Computed values

compound	space group	system	theory	remark	result
Sn3Pb7	C2/m, no. 12	+1% biaxial strain in the (001) plane	PET-OMAD-S (machine-learned potential)	-	elastic strain energy 0.697 meV atom⁻¹; mean biaxial stress (tension positive) 0.373 GPa
ZrAg5	Cmmm	-	r2SCAN+rVV10	-	density of states within about 0.2 eV of the Fermi energy 0.657 states/eV per atom
ordered Cd0.2Hg0.4Zn0.4Se	R3m, no. 160	+3.6% biaxial strain in the (0001) plane, other dimensions held	PET-OMAD-S (machine-learned potential)	-	elastic strain energy 23.43 meV atom⁻¹; mean biaxial stress (tension positive) 3.709 GPa
ZrTi2Sr3O9	P-3m1, no. 164	-	MACE-MPA-0 (machine-learned potential)	-	arithmetic mean of the Voigt and Reuss shear moduli 95.33 GPa; modulus of elasticity (Hill average) 238.8 GPa; stiffness matrix element C11 289.9 GPa; stiffness matrix element C12 99.85 GPa; stiffness matrix element C13 101.7 GPa; stiffness matrix element C33 263.6 GPa
Pt4Nb	I4/m, no. 87	-	PET-OMat-S (machine-learned potential)	-	K_0 245 GPa
InCuSe2	R-3m	-	optPBE-vdW	-	density of states within about 0.2 eV of the Fermi energy 0.136 states/eV per atom; stiffness matrix element C11 53.48 GPa; stiffness matrix element C12 24.18 GPa; stiffness matrix element C13 33.17 GPa; stiffness matrix element C33 155.7 GPa; stiffness matrix element C44 1.28 GPa
NaLi5H4At2	C222	-	HSE	-	computed E_gap 3.86 eV
SnAgBaNaTe4	I-4, no. 82	-	PET-OMAD-S (machine-learned potential)	-	heat of formation -0.66 eV per atom
InAu2	I4/mmm, no. 139	on the lattice of Au2Al	GGA-PBEsol	-	density of states within about 0.2 eV of the Fermi energy 0.235 states/eV per atom; average electron speed at the Fermi level 12.38 10⁵ m/s
PbB2HfSe6	R-3, no. 148	-	r²SCAN	without LO-TO splitting	highest Γ-point phonon frequency 713 1/cm
SnTiZrS6	P3m1, no. 156	-1% uniaxial strain along [11-20]	rVV10	-	uniaxial stress (tension positive) -1.217 GPa
MgAg2SnSSe3	Cm	-	GGA-PBEsol	-	heat of formation -0.47 eV per atom
BaN3Cl	P2_1/m, no. 11	-	SevenNet-0 (machine-learned potential)	-	cell volume per atom 20.4 Å³/atom
PtNb2	P4/nmm, no. 129	-	PET-OMat-S (machine-learned potential)	-	cell volume per atom 17.6 Å³/atom
ordered Sn0.5Ge0.5O2	Pmmm, no. 47	+4.5% uniaxial strain along [100]	MACE-MPA-0 (machine-learned potential)	-	frequency of the lowest Γ-point optical mode (negative values denote imaginary frequencies) 90.58 1/cm
GaCs4I5	I4, no. 79	-	GGA-PBEsol	doubtful	hole conductivity effective mass (directional harmonic mean) 2.913 mₑ